Computed values

HSE06 run on K3MgCoBiO6 (C2) finished: formation energy = -1.53 eV per atom
optB88-vdW run on CsLaTl2I6 (R3) (remark: doubtful: it includes the strain energy of another functional's geometry) finished: formation energy = -1.49 eV per atom
r2SCAN run on CdHg3Te2Se2 (C2) finished: formation energy = -0.33 eV per atom
PET-MAD-S 1.6 (machine-learned potential) run on Ti3V3Al2C4 (P-3m1) finished: formation energy = -0.76 eV per atom